- nickel palladium oxide (NiPd₃O₆) (space group Cmmm, orthorhombic): r2SCAN+U mean spins with what they induce (Ni) 2 μB